Computed values

- Sr3WO6 (space group R-3): r²SCAN theoretical minimum direct energy gap 3.72 eV